First-principles data

We ran one-shot HSE06 on r2SCAN+rVV10 orbitals and geometries on an unsupported 8-cation-layer Hf0.5Zr0.5O2 (100) slab cleaved from the tetragonal P42/nmc phase (Miller indices referred to a 3.6 × 3.6 × 5.2 Å cell, alternating Hf and Zr planes, 2×1 supercell, clean surfaces) (remark: not checked against measurements; it may have no barrier to the lower form; only metastable) and found that its specific surface energy (mean of both faces) is 1.57 J/m^2 and its relative energy with the bulk monoclinic (P21/c) phase set to zero is 578.8 meV per cation.
When Mg diffusing interstitially in monoclinic O2Zr (path: the lowest for long-range travel, charge +2) is calculated with GGA-PBEsol (remark: a rival form or path lies close; not checked against measurements), the minimum eigenvalue of ΔPij = Pij(saddle) − ⟨Pij(ground state)⟩, averaged over orientations, P being the elastic dipole tensor (positive for expansion) is 1.6 eV, the ΔP2 (ΔP1 ≤ ΔP2 ≤ ΔP3), principal values of the saddle-point elastic dipole minus the orientation-averaged ground-state dipole, positive = expansive is 9.6 eV and the maximum eigenvalue of the elastic dipole difference P_saddle − ⟨Pgs⟩, with ⟨ ⟩ the average over orientations (positive = expansive) is 19.9 eV.
When Al on Ga's site next to Sn on In's site in InGaZnO4 [P2/m] (Ga and Zn ordered in rows, charge +1, on the In site with 6 O at 2.17 to 2.23 Å) is calculated with r²SCAN (remark: such values missed their lab check, which had only other elements), the initial-state Ga 2p core-level binding energy shift relative to the pristine crystal for an atom 3.7 Å from the defect center is 0.25 eV, the initial-state EB(defective) − EB(pristine) for In 3d, averaged over 2 atoms 3.8 Å from the defect center is 0.43 eV, the initial-state Ga 2p core-level binding energy shift relative to the pristine crystal for an atom 4.1 Å from the defect center is 0.29 eV and the initial-state EB(defective) − EB(pristine) for Zn 2p, averaged over 2 atoms 4.8 Å from the defect center is 0.29 eV.
We ran r2SCAN+rVV10 on Ti interstitial within a freestanding 1T-HfS2 monolayer (remark: the same atoms are lower as another defect; such values missed their lab check) and found that its (+2/+1) double donor level above the valence band is 0.87 eV, its (+2/+1) double donor level below the conduction band is 0.76 eV and its ε(+2/+1) vs. vacuum is -5.84 eV.
We ran optB88-vdW//rev-vdW-DF2 on the elementary step CH3N(CH2)CHC(CH2)O* + O* → CH2N(CH2)CHC(CH2)O* + OH* on Cu(111) (remark: the same calculation in rev-vdW-DF2 missed its lab check) and found that its barrier height from the separately adsorbed reactants is 0.58 eV.
We ran rev-vdW-DF2 on the reaction cyclo[CH2CHCHCHCHCH]* → C6H6* + H* on Si-terminated tetragonal MoSi2(112) (remark: not checked against measurements) and found that its ΔEr (each adsorbed species calculated separately) is -0.20 eV.
We ran ωB97M(2)//PBE0-D3(BJ) on the gas-phase reaction ZnMe(NMe2) → Zn(NMe2) + Me (remark: the same calculation in ωB97M-V missed its lab check) and found that its BDE_298 is 323.6 kJ/mol.
When the gas-phase reaction Si(OCH3)3(CH2CH2CH3) + SiH(OSiH3)3 → Si(OCH3)2(CH2CH2CH3)(Si(OSiH3)3) + CH3OH (second reactant: a molecular model of a hydride; surface modeled: silica) is calculated with PBE0-D3(BJ)//ωB97X-D3(BJ) (remark: not checked against measurements), the activation enthalpy ΔH‡ at 298 K for the singlet pathway from isolated reactants is 224.7 kJ/mol.
When a C atom (bonded to 1 H at 1.09 Å and 3 C at 1.63 to 1.65 Å; 1.5 Å from the defect's centre; 0.9 Å into the 4H-SiC from the interface at the Si face (0001) of 4H-SiC) at a regular C-C bond with added H (charge +1; 0.2 Å into the 4H-SiC from the interface at the Si face (0001) of 4H-SiC) in a stack of SiO2 on the polar faces of 4H-SiC (model 4) is calculated with HSE06 ΔSCF (remark: atoms' shifts narrowly missed their lab check; one small model of the interface; the passivant doesn't stay bonded at the defect), the shift in the carbon 1s core-electron binding energy from its mean inside the pristine 4H-SiC is 3.30 eV.
When a Hf atom (bonded to 5 O at 2.05 to 2.30 Å and 2 Mo at 3.13 to 3.42 Å; 2.8 Å into the monoclinic HfO2(010) from the electrode's outer plane) in a stack of monoclinic HfO2(010) between Mo(110) electrodes is calculated with r²SCAN (remark: one small model of the interface), the hafnium net charge from Bader partitioning of the ground-state density is 2.30 e and the number of extra electrons on the core-ionised atom in bands within approximately 1 eV of the Fermi level is 0.50.
We ran r²SCAN on a Ga atom (bonded to 4 O; 2.97 Å from the defect) at an O vacancy holding one H (charge +1; as H on metal; the missing O was bonded to 1 In, 1 Ga and 1 Zn; nearest metals Zn at 1.7 Å, In at 2.1 Å, Ga at 2.5 Å, Ga at 3.0 Å and Zn at 3.6 Å) in amorphous InGaZnO_x (In/Ga/Zn molar ratio 2/1/1) (remark: such values missed their lab check; a learned potential made the glass; includes a lasting rearrangement of the glass) and found that its ⁷¹Ga quadrupole coupling constant (C_Q) is 30.1 MHz and its EFG asymmetry parameter η is 0.56.
When a Zn atom (bonded to 5 O; 3.60 Å from the defect) at an O vacancy (charge 0; the missing O was bonded to 2 In and 2 Zn; nearest metals Zn at 1.7 Å, In at 1.7 Å, In at 2.3 Å, Zn at 3.0 Å and Ga at 3.5 Å) in amorphous InGaZnO_x (In/Ga/Zn molar ratio 1/1/2) is calculated with HSE06 on r2SCAN geometries (remark: such values missed their lab check; a learned potential made the glass; the structure isn't a minimum in HSE06), the ⁶⁷Zn C_Q is 9.8 MHz.
When As replacing W in O3W [#14] is calculated with DD-RSH-CAM (remark: this method missed its lab check), the (0/-1) acceptor level above the valence band is 1.95 eV and the (0/-1) acceptor level below the conduction band is 1.94 eV.
We ran ωB97M-V/C-PCM//B3LYP-D4 on Ge-Ge bond oxidation by HO2⁻ in water (Ge cluster model GeH(OH)2-GeH3) (3 additional explicit water molecules, 1 M etchant, stepwise oxidation) (remark: this method missed its lab check; the change with temperature is unreliable; probably too high, as this functional overestimates saddles with a long O-O bond; ωB97M-V's barriers for Ge and SiGe are far above those from measured etch rates) and found that its common logarithm of the transition-state theory (TST) rate per bond per second in 1 molar etchant at 80 °C is 1.3.
When interstitial Cu in alpha-AlF3 is calculated with HSE (remark: a lower state may be missing; this method missed its lab check on levels), the no-phonon line energy for electron trapping by the defect in charge state +2 is 7.57 eV, the reorganization energy for electron capture by the q = +2 defect is 1.97 eV, the avg. phonon energy (e⁻ capture at q = +2) is 60 meV, the Huang–Rhys factor (lower bound) for electron capture in the +2 charge state is 32.7, the classical electron capture barrier for charge state +2 is 3.97 eV and the luminescence band maximum for radiative capture of an electron by the defect with charge +2 is 5.60 eV.
We ran rev-vdW-DF2 on a pseudomorphic V film on the bare MgO(100) surface (remark: the same calculation in r2SCAN+rVV10 missed its lab check on wetting; the program warned about an electronic state) and found that its mean adatom binding energy in the first ML, gas-phase atom reference (positive = bound) is 3.19 eV.
We ran transition-state theory on HSE06-D3(BJ)//r2SCAN+rVV10 on 2,2,6,6-tetramethyl-3,5-heptanedione (enol) adsorbed on amorphous HfO2 with 6.7 OH/nm² (2.39 nm² surface unit cell, gas-phase pressure of 10 Pa) (remark: not checked against measurements; one patch of a glass that a learned potential made) and found that its base-10 logarithm of the equilibrium fractional coverage of the intact adsorbate at 250 °C, without reactions is 0.0.
When Ga(C4H10O)Cl3 in the solid state (where C4H10O has the SMILES string CCOCC) (molecular solid in P21/c, primitive cell of 4 formula units, assumed to pack like the corresponding aluminum compound) is calculated with r2SCAN+rVV10//rev-vdW-DF2 (remark: the same calculation in rev-vdW-DF2 missed its lab check on differences between like compounds; melting and decomposition are ignored), the log10 VP (Pa, 25 °C) is -0.3, the log10 VP (Pa, 75 °C) is 2.0, the log10 VP (Pa, 125 °C) is 3.7 and the sublimation point at 1 Torr is 351 K.
When the gas-phase reaction Si(NH2)(OMe)3 → Si(OMe)3 + NH2 is calculated with PBE0-D3(BJ) (remark: not checked against measurements), the BDE_298 is 463.7 kJ/mol and the ΔS_rxn at 298 K and 1 bar is 163 J/(mol K).
We ran RPBE on r2SCAN+rVV10 geometries on one In atom on free-standing monolayer GaS with one S vacancy in the upper face (remark: not checked against measurements) and found that its Ea for penetration of the sheet from above, from the landing site is 2.74 eV and its ΔE‡ for upward passage through the sheet, relative to the landing site on the lower face is 2.68 eV.
When Co at the coincidence-site interface formed by Cu(111) and wurtzite-type AlN(000-1) with N termination (most favorable segregation site, 1 solute per 0.72 nm², supercell with 13:9 surface cells, rotation angle 13.9°, in-plane strains in AlN of -2.2% and -2.2%) is calculated with r²SCAN (remark: an idealized interface, with no sites tried inside the AlN), the minimum Co-N distance from the solute is 2.31 Å, the minimum Co-Cu distance from the solute is 2.46 Å, the minimum Co-Al distance from the solute is 2.80 Å, the net Bader charge of the Co solute is 0.57 e, the μ_Hirshfeld(Co solute) is 2.00 μ_B and the site volume of the Co solute from Voronoi tessellation is 12.9 Å3.
When wurtzite AlN alloyed with In and Gd at 16.7% and 16.7% of the cation sites, respectively (zero stress, one Al32In8Gd8N48 special quasirandom structure (SQS)) is calculated with r2SCAN+rVV10, the mean Z*⊥(N), perpendicular to c is -2.72 e and the average Born effective charge of N along the c axis is -2.86 e.
We ran optB86b-vdW on r2SCAN geometries on W diffusing interstitially in Si2Ta [#180] (remark: not checked against measurements) and found that its barrier to long-range 3D migration is 1.19 eV and its solution energy at the highest saddle point, relative to bulk W is 6.56 eV.
We ran rev-vdW-DF2 on r2SCAN+rVV10 geometries on one Mn atom on unsupported monolayer h-BN with one missing N atom (remark: not checked against measurements; the top is a crossing of two electronic states; assumes that the spin changes freely) and found that its Ea for penetration of the sheet from above, from the landing site is 2.79 eV and its ΔE‡ for upward passage through the sheet, relative to the landing site on the lower face is 2.79 eV.